DFT results

AgMg2Li (space group Fm-3m, #225)
functional: r²SCAN
room-temperature resistivity: 4.8 micro-ohm cm

TiHf2N2 (space group C2/m, #12)
functional: r²SCAN
room-temperature resistivity: 36.4 micro-ohm cm

Sn2Nb5Ta (space group P-4m2, #115)
functional: r²SCAN
room-temperature resistivity: 149.3 micro-ohm cm

LiC6 (space group R-3m, #166)
functional: r²SCAN
room-temperature resistivity: 3.8 micro-ohm cm
experiment: LiC6 (P6/mmm): resistivity 55.6 μΩ cm (along c, 300 K, stage 1)